Q: What does rev-vdW-DF2 give for ordered Sn₀.₇₅Ge₀.₂₅O (No. 4)?
A: The average layer spacing d_avg is 5.891 Å.

Task: estimate the rev-vdW-DF2 result for CoC₂N₂S₂ (No. 12).
Answer: average layer spacing d_avg 5.663 Å

Task: estimate the PBE+D3(BJ) result for Sc₅Cl₈ (scandium chloride) (No. 12).
Answer: average layer spacing d_avg 6.473 Å

Task: estimate the PBE+D3(BJ) result for FeNbSe₄ (iron niobium selenide) (No. 8).
Answer: average layer spacing d_avg 6.247 Å

Task: estimate the r2SCAN+D3(BJ) result for a sheet of SiH (P-3m1) (2 layers) (remark: doubtful).
Answer: average layer spacing d_avg 4.963 Å

Task: estimate the PBE+D3(BJ) result for ordered Mg₀.₅Cd₀.₅Cl₂ (No. 13).
Answer: average layer spacing d_avg 5.824 Å

Q: What does rev-vdW-DF2 give for MnNiCl₂I₂ (No. 8)?
A: The average layer spacing d_avg is 6.192 Å.

Q: What does PBE+D3(BJ) give for Sb₂OTe₂ (No. 12)?
A: The average layer spacing d_avg is 5.657 Å.

Task: estimate the PBE+D3(BJ) result for ordered Sb₂Se₁.₅Te₁.₅ (No. 12).
Answer: average layer spacing d_avg 9.666 Å

Q: What does PBE+D3(BJ) give for ordered Hf₀.₇₅Ti₀.₂₅S₀.₂₅Se₁.₇₅ (No. 8)?
A: The average layer spacing d_avg is 5.995 Å.

Task: estimate the PBE+D3(BJ) result for ordered W₀.₅Mo₀.₅O₂ (No. 8).
Answer: average layer spacing d_avg 4.980 Å

Q: What does PBE+D3(BJ) give for BiSb₃Te₆ (No. 8)?
A: The average layer spacing d_avg is 6.210 Å.

Q: What does PBE+D3(BJ) give for TiMo₃Te₈ (titanium molybdenum telluride) (No. 6)?
A: The average layer spacing d_avg is 13.03 Å.

Task: estimate the PBE+D3(BJ) result for ordered PtS₀.₂₅Se₁.₇₅ (No. 6).
Answer: average layer spacing d_avg 4.816 Å

Task: estimate the r2SCAN+D3(BJ) result for TaMoS₄ (tantalum molybdenum sulfide) (No. 12).
Answer: average layer spacing d_avg 6.091 Å

Task: estimate the PBE+D3(BJ) result for ordered Sn₀.₅Ge₀.₅Se₂ (No. 12).
Answer: average layer spacing d_avg 5.962 Å

Q: What does PBE+D3(BJ) give for Pb₃SnO₄ (lead tin oxide) (No. 6)?
A: The average layer spacing d_avg is 5.805 Å.

Q: What does PBE+D3(BJ) give for Ga3Te2Se (Cm)?
A: The average layer spacing d_avg is 7.214 Å.

Task: estimate the PBE+D3(BJ) result for ordered MoS₁.₅Se₀.₅ (No. 12).
Answer: average layer spacing d_avg 6.140 Å

Q: What does PBE+D3(BJ) give for AgAlCl₄ (silver aluminum chloride) (No. 12)?
A: The average layer spacing d_avg is 5.669 Å.

Q: What does PBE+D3(BJ) give for SbP2 (P21/m)?
A: The average layer spacing d_avg is 3.943 Å.

Q: What does rev-vdW-DF2 give for paralaurionite (HPbOCl)?
A: The average layer spacing d_avg is 6.450 Å.

Task: estimate the rev-vdW-DF2 result for monoclinic CrCl₃.
Answer: average layer spacing d_avg 5.734 Å

Task: estimate the PBE+D3(BJ) result for TiS₃ (titanium sulfide) (No. 11).
Answer: average layer spacing d_avg 8.601 Å

Q: What does PBE+D3(BJ) give for Hf2SSe2Te (Pm)?
A: The average layer spacing d_avg is 6.288 Å.

Q: What does PBE+D3(BJ) give for HfSn2S6 (C2/m)?
A: The average layer spacing d_avg is 5.820 Å.

Q: What does PBE+D3(BJ) give for WTeSe (No. 12)?
A: The average layer spacing d_avg is 6.726 Å.

Task: estimate the PBE+D3(BJ) result for NbSnS₂Se₂ (No. 6).
Answer: average layer spacing d_avg 5.792 Å

Task: estimate the PBE+D3(BJ) result for HfTiN2Cl2 (P21/m).
Answer: average layer spacing d_avg 7.928 Å

Q: What does r2SCAN+D3(BJ) give for InGa3Se4 (Cm)?
A: The average layer spacing d_avg is 8.154 Å.

Q: What does r2SCAN+D3(BJ) give for AlCl3 (C2/m)?
A: The average layer spacing d_avg is 5.835 Å.

Task: estimate the PBE+D3(BJ) result for HfSTe (No. 12).
Answer: average layer spacing d_avg 6.463 Å